otherwise H-saturated Si(110), reaction SiH2Cl* + H* → SiH2* + HCl(g) (elimination from an adsorbed fragment; the group's Cl leaves with the other site's H, and its Si atom bonds to that site) at two bonded surface atoms (Si-SiH2Cl and Si-H), periodic surface cell, 1.25 nm² by r²SCAN+rVV10 -> Si–Si distance for the bond formed in the reaction, in the product 2.33 Å
clean Si0.5Ge0.5(001)-(2×1) with a_in-plane = a_Si (ε = −2.0%), reaction SiH2Cl2(g) → SiHCl2* + H* (dissociative adsorption) at the two atoms of one dimer (bare Si and bare Si), periodic surface cell, 2.36 nm² by r²SCAN+rVV10 (remark: one random arrangement of the alloy) -> Si–Si distance for the bond formed in the reaction, in the product 2.32 Å, length of the newly formed H-Si bond in the product 1.49 Å
Cl/Si(001)-(2×1) with one subsurface C atom under the active site, reaction SiCl2(g) + Cl* → SiCl3* (insertion in a surface bond) at a surface Si atom, periodic surface cell, 2.36 nm² by r²SCAN+rVV10 -> Si–Si distance for the bond formed in the reaction, in the product 2.38 Å, length of the newly formed Si-Cl bond in the product 2.02 Å